baddeleyite-type TaON, Si atom occupying a N lattice site by HSE -> charge-state transition level (3+/2+) referenced to the VBM 2.47 eV, charge-state transition level (3+/2+) under the CBM 0.69 eV
W(Te₁₋ₓSeₓ)₂ (x = 0.6335) (#194), chemically disordered alloy by HSE -> theoretical band gap including spin-orbit coupling 1.35 eV, theoretical minimum direct band gap 1.80 eV, theoretical Eg bowing factor -0.01 eV